Computed values

| Crystal | System | Functional | Remark | Result |
|---|---|---|---|---|
| polar orthorhombic (Pca21) HfO2 with Ce on 6.25% of the cation sites | (001) film at +3% biaxial strain, one quasi-random Hf30Ce2O64 cell, uniform polarization reversal with oxygen crossing the cation planes, through Pbcm | HSE06 on r²SCAN+rVV10 geometries | not checked against measurements | switching barrier 214.9 meV per formula unit |
| monoclinic HfO2 | complex formed by N at the O position and Nb at the Hf position, charge +1, spin 1/2, on the O site with 3 Hf at a mean 2.08 Å, about C1 symmetry, nucleus: O with 3 Hf at 2.17 to 2.27 Å and 1 Nb at 2.20 Å, 2.85 Å from the atom with the most spin | HSE06 | this charge is never the stable one | net p spin on the atom (in its PAW sphere) 0.018 electrons |
| ScF3(100) at its fivefold site | reaction Sc(DME)* + 3 F* → Sc vacancy + ScF3(DME)(g) (DME = 1,2-dimethoxyethane) at a top Sc atom (originally bonded to 5 F), 1.62 nm² cell | r²SCAN+rVV10 | not checked against measurements; includes a rearrangement of the surface; the vacancy's form may be peculiar to r2SCAN+rVV10 | desorption energy of the etch product 5.62 eV |
| a-In-Zn-O (cation ratio In:Zn = 2:1) | In atom (bonded to 6 O; 2.61 Å from the defect) at an O vacancy holding two H (charge +2; as one H on metal and a hydroxyl; the missing O was bonded to 4 In; nearest metals In at 1.9 Å, In at 2.0 Å, In at 2.4 Å, In at 2.6 Å and In at 3.3 Å) | LAK on r²SCAN geometries | such values missed their lab check, which had only other elements; a learned potential made the glass; includes a lasting rearrangement of the glass; the sign means little, as η is near 1 | quadrupole coupling C_Q of ¹¹⁵In 183 MHz |
| the gas-phase dissociative ionization e⁻ + SeMe(NEt2) → SeMe⁺ + NEt2 + 2 e⁻ | - | CCSD(T)//ωB97X-D3(BJ) | not checked against measurements | thermochemical threshold energy at 0 K 10.92 eV |
| amorphous In-Ga-Zn-O (In:Ga:Zn = 2:1:3) | Ga atom (bonded to 5 O; 3.69 Å from the defect) at interstitial H (charge +1; as a hydroxyl; nearest metals Zn at 2.4 Å, Zn at 2.5 Å, In at 2.5 Å, Ga at 2.7 Å and In at 2.7 Å) | r2SCAN | such values missed their lab check; a learned potential made the glass; includes a lasting rearrangement of the glass | quadrupole coupling C_Q of ⁷¹Ga -12.6 MHz; field-gradient asymmetry η 0.87 |
| Cu on In's site near the interface of amorphous HfO2 on amorphous In3GaZn2O8 | 0.6 Å into the amorphous In3GaZn2O8 from interface 2, at a site bonded to 6 O | HSE06 | one site in one model; one charge is only metastable | transition level above valence band of amorphous In3GaZn2O8 (-1/-2) 3.52 eV; transition level below conduction band of amorphous In3GaZn2O8 (-1/-2) -1.26 eV; transition level above valence band of amorphous HfO2 (-1/-2) 3.51 eV; transition level below conduction band of amorphous HfO2 (-1/-2) 2.04 eV |
| amorphous In-Ga-Zn oxide (In:Ga:Zn = 1:1:4) | O atom (bonded to 1 In and 3 Zn; 3.38 Å from the defect) at interstitial H (charge +1; as a hydroxyl; nearest metals Zn at 2.4 Å, Zn at 2.4 Å, Zn at 2.4 Å, Zn at 2.6 Å and In at 2.7 Å) | r2SCAN | such values missed their lab check; a learned potential made the glass; includes a lasting rearrangement of the glass; the sign means little, as η is near 1 | quadrupole coupling C_Q of ¹⁷O 1.59 MHz; field-gradient asymmetry η 0.94 |
| reaction SiH2Cl2* → SiHCl2* + H* on Si-terminated PtSi(011) (axes b < a < c) precovered with 3.8 CH2CHCH2 per nm² | in-plane cell area 1.58 nm² | RPBE//rev-vdW-DF2 | - | reverse activation barrier from the separately adsorbed products 1.85 eV; energy of the transition state relative to the gas-phase reactant 1.55 eV |
| zinc-blende SiC | Cu at the C position, net charge: +2, unpaired electrons: 1, free-carrier scattering omitted | HSE06 (partly with r²SCAN force constants) + T-matrix and Boltzmann transport | the same calculation in r2SCAN missed its lab check on dopants that give free carriers; the defect's scattering is probably a little low; leaves out scattering by the defect's spin or reorientation; may not be converged in the phonon mesh; rough, as its electronic state depends on the k-points | threshold defect concentration (lowering the lattice thermal conductivity at 300 K by 10%) 1.5e+18 cm⁻³; threshold defect concentration (lowering the lattice thermal conductivity at 300 K by 50%) 2.5e+19 cm⁻³ |
| amorphous In-Zn oxide (In:Zn = 1:1) | Zn atom (bonded to 4 O; 3.91 Å from the defect) at an O vacancy (charge 0; the missing O was bonded to 1 In and 2 Zn; nearest metals Zn at 1.4 Å, Zn at 1.7 Å, In at 1.9 Å, Zn at 3.4 Å and Zn at 3.5 Å) | r2SCAN | not checked against measurements; a learned potential made the glass; with the core hole its sign may differ | initial-state Zn 1s binding-energy shift (relative to its element's mean in the defect-free film) -0.25 eV; initial-state Zn 1s binding-energy shift (relative to the same atom without the defect) -0.01 eV |
| an O vacancy near the interface of amorphous Al2O3 on bixbyite In2O3(001) | 0.1 Å into the bixbyite In2O3 from interface 2, at a site bonded to 1 Al + 2 In | HSE06 | one site in one model; one charge is only metastable; this method missed its lab check; includes rebonding | mass-weighted displacement ΔQ between the charge states (+2/0) 14.9 amu^½ Å |